DFT results

We ran r2SCAN on Sc5MoN6 (C2/m) and found that its electrons per atom (filled shells, Sc 3d) is 1.4, its band centre from the Fermi level (filled shells, Sc 3d) is -3.68 eV, its electrons per atom (filled shells, Mo 4d) is 4.3, its band centre from the Fermi level (filled shells, Mo 4d) is -3.29 eV, its electrons per atom (filled shells, N 2p) is 4.2 and its band centre from the Fermi level (filled shells, N 2p) is -3.81 eV. We ran r2SCAN on AcCuS2 (P2_1/c) and found that its electrons per atom (filled shells, Cu 3d) is 9.7, its band centre from the valence band top (filled shells, Cu 3d) is -2.03 eV, its electrons per atom (filled shells, Ac 6d) is 1.8, its electrons per atom (filled shells, Ac 5f) is 0.4, its band centre from the valence band top (filled shells, Ac 5f) is -2.57 eV and its electrons per atom (filled shells, S 3p) is 4.7. When La4O4Se3 (Amm2) is calculated with r2SCAN, the electrons per atom (filled shells, La 5d) is 1.3, the band centre from the valence band top (filled shells, La 5d) is -3.00 eV, the electrons per atom (filled shells, La 4f) is 0.2, the band centre from the valence band top (filled shells, La 4f) is -2.23 eV, the electrons per atom (filled shells, O 2p) is 4.7 and the band centre from the valence band top (filled shells, O 2p) is -2.83 eV. When MgPdAgGa (F-43m) is calculated with r2SCAN, the electrons per atom (filled shells, Ga 4p) is 2.9 and the band centre from the Fermi level (filled shells, Ga 4p) is -3.27 eV. We ran r2SCAN on TbPaGe2O8 (I-4m2) and found that its electrons per atom (filled shells, Tb 5d) is 1.1, its band centre from the valence band top (filled shells, Tb 5d) is -2.41 eV, its electrons per atom (filled shells, Pa 6d) is 1.5, its band centre from the valence band top (filled shells, Pa 6d) is -3.04 eV, its electrons per atom (filled shells, Pa 5f) is 1.4 and its band centre from the valence band top (filled shells, Pa 5f) is -1.77 eV. When CsZrPS5 (P-1) is calculated with r2SCAN+rVV10, the electrons per atom (filled shells, Cs 5p) is 6.0, the band centre from the valence band top (filled shells, Cs 5p) is -7.22 eV, the electrons per atom (filled shells, Zr 4d) is 2.6, the electrons per atom (filled shells, P 3p) is 2.8, the electrons per atom (filled shells, S 3p) is 4.6 and the band centre from the valence band top (filled shells, S 3p) is -1.96 eV. We ran r2SCAN+rVV10 on C9H10N2S2 (P-1) and found that its electrons per atom (filled shells, S 3p) is 4.0 and its band centre from the valence band top (filled shells, S 3p) is -2.17 eV. We ran r2SCAN on MgHfCuIn (P4mm) and found that its electrons per atom (filled shells, In 5p) is 2.6 and its band centre from the Fermi level (filled shells, In 5p) is -3.05 eV. We ran r2SCAN+rVV10 on Ba6RhN2Cl3 (C2/m) and found that its electrons per atom (filled shells, Ba 5p) is 6.0, its band centre from the valence band top (filled shells, Ba 5p) is -12.67 eV, its electrons per atom (filled shells, Rh 4d) is 9.1, its band centre from the valence band top (filled shells, Rh 4d) is -0.87 eV, its electrons per atom (filled shells, N 2p) is 4.7 and its band centre from the valence band top (filled shells, N 2p) is -0.50 eV. When K2SnBr4 (P2_12_12) is calculated with r2SCAN+rVV10, the electrons per atom (filled shells, K 3p) is 6.0, the band centre from the valence band top (filled shells, K 3p) is -12.95 eV, the electrons per atom (filled shells, Sn 5s) is 2.0, the band centre from the valence band top (filled shells, Sn 5s) is -5.02 eV, the electrons per atom (filled shells, Sn 5p) is 1.4 and the electrons per atom (filled shells, Br 4p) is 5.6. When Sc3RuIn3Sn2 (P-62m) is calculated with r2SCAN, the electrons per atom (filled shells, Sc 3d) is 1.8, the band centre from the Fermi level (filled shells, Sc 3d) is -1.77 eV, the electrons per atom (filled shells, Ru 4d) is 7.5, the band centre from the Fermi level (filled shells, Ru 4d) is -1.82 eV, the electrons per atom (filled shells, In 5s) is 1.1 and the band centre from the Fermi level (filled shells, In 5s) is -6.20 eV. When Ba3HfF10 (Cmcm) is calculated with r2SCAN, the electrons per atom (filled shells, Ba 5p) is 5.9, the band centre from the valence band top (filled shells, Ba 5p) is -8.33 eV, the electrons per atom (filled shells, Hf 5d) is 1.4, the band centre from the valence band top (filled shells, Hf 5d) is -2.66 eV, the electrons per atom (filled shells, F 2p) is 5.7 and the band centre from the valence band top (filled shells, F 2p) is -1.24 eV. When C10H12Cl2N4O2Zn (P-1) is calculated with r2SCAN+rVV10, the electrons per atom (filled shells, Zn 3d) is 10, the band centre from the valence band top (filled shells, Zn 3d) is -4.80 eV, the electrons per atom (filled shells, C 2p) is 2.6, the band centre from the valence band top (filled shells, C 2p) is -4.75 eV, the electrons per atom (filled shells, O 2p) is 4.4 and the band centre from the valence band top (filled shells, O 2p) is -4.29 eV. We ran r2SCAN on MgZr3O (Cmcm) and found that its electrons per atom (filled shells, Zr 4d) is 3.1, its band centre from the Fermi level (filled shells, Zr 4d) is -1.54 eV, its electrons per atom (filled shells, O 2p) is 4.8 and its band centre from the Fermi level (filled shells, O 2p) is -7.16 eV. We ran r2SCAN on Sc4Ga5Si2 (P2/m) and found that its electrons per atom (filled shells, Sc 3d) is 1.9, its band centre from the Fermi level (filled shells, Sc 3d) is -1.77 eV, its electrons per atom (filled shells, Ga 4s) is 1.1, its band centre from the Fermi level (filled shells, Ga 4s) is -6.53 eV, its electrons per atom (filled shells, Ga 4p) is 2.3 and its band centre from the Fermi level (filled shells, Ga 4p) is -3.06 eV. When AgRuF7 (P2_1/c) is calculated with r2SCAN, the electrons per atom (filled shells, Ag 4d) is 9.3, the band centre from the valence band top (filled shells, Ag 4d) is -2.17 eV, the electrons per atom (filled shells, Ru 4d) is 5.2, the band centre from the valence band top (filled shells, Ru 4d) is -4.51 eV, the electrons per atom (filled shells, F 2p) is 5.5 and the band centre from the valence band top (filled shells, F 2p) is -3.36 eV. When CsTl2(CO3)2 (P-1) is calculated with r2SCAN, the electrons per atom (filled shells, C 2p) is 1.4, the band centre from the Fermi level (filled shells, C 2p) is -6.36 eV, the electrons per atom (filled shells, O 2p) is 4.7 and the band centre from the Fermi level (filled shells, O 2p) is -3.65 eV. We ran r2SCAN on BaBi2F11 (Ibam) and found that its electrons per atom (filled shells, Ba 5p) is 5.9, its band centre from the Fermi level (filled shells, Ba 5p) is -10.15 eV, its electrons per atom (filled shells, Bi 6s) is 1.2, its band centre from the Fermi level (filled shells, Bi 6s) is -9.27 eV, its electrons per atom (filled shells, Bi 6p) is 0.8 and its band centre from the Fermi level (filled shells, Bi 6p) is -5.42 eV. When Ag2ZnAl2 (C2/c) is calculated with r2SCAN, the electrons per atom (filled shells, Ag 4d) is 9.8, the band centre from the Fermi level (filled shells, Ag 4d) is -5.91 eV, the electrons per atom (filled shells, Zn 3d) is 10, the band centre from the Fermi level (filled shells, Zn 3d) is -8.12 eV, the electrons per atom (filled shells, Al 3p) is 2.7 and the band centre from the Fermi level (filled shells, Al 3p) is -4.16 eV. When CuCrHfS4 (P2/m) is calculated with r2SCAN, the electrons per atom (filled shells, Cu 3d) is 9.7, the band centre from the valence band top (filled shells, Cu 3d) is -1.86 eV, the electrons per atom (filled shells, Cr 3d) is 4.7, the band centre from the valence band top (filled shells, Cr 3d) is -2.67 eV, the electrons per atom (filled shells, Hf 5d) is 2.6 and the electrons per atom (filled shells, S 3p) is 4.7. We ran r2SCAN on V2Rh3In (P4/mmm) and found that its electrons per atom (filled shells, V 3d) is 3.7, its band centre from the Fermi level (filled shells, V 3d) is -2.33 eV, its electrons per atom (filled shells, Rh 4d) is 8.3, its band centre from the Fermi level (filled shells, Rh 4d) is -3.13 eV, its electrons per atom (filled shells, In 5s) is 1.0 and its band centre from the Fermi level (filled shells, In 5s) is -6.89 eV. We ran r2SCAN+rVV10 on C12H12Cl2N2O3 (P-1) and found that its electrons per atom (filled shells, N 2p) is 3.2, its band centre from the valence band top (filled shells, N 2p) is -5.64 eV, its electrons per atom (filled shells, Cl 3p) is 5.1 and its band centre from the valence band top (filled shells, Cl 3p) is -3.07 eV. When BiSbCl6 (P1) is calculated with r2SCAN+rVV10, the electrons per atom (filled shells, Bi 6s) is 1.9, the band centre from the valence band top (filled shells, Bi 6s) is -9.27 eV, the electrons per atom (filled shells, Bi 6p) is 1.8, the electrons per atom (filled shells, Sb 5s) is 1.9, the band centre from the valence band top (filled shells, Sb 5s) is -7.01 eV and the electrons per atom (filled shells, Sb 5p) is 2.0. We ran r2SCAN on Ti3Zn2Ga4 (C2/m) and found that its electrons per atom (filled shells, Ti 3d) is 3.1, its band centre from the Fermi level (filled shells, Ti 3d) is -1.78 eV, its electrons per atom (filled shells, Zn 3d) is 9.9, its band centre from the Fermi level (filled shells, Zn 3d) is -8.07 eV, its electrons per atom (filled shells, Ga 4s) is 1.1 and its band centre from the Fermi level (filled shells, Ga 4s) is -7.65 eV.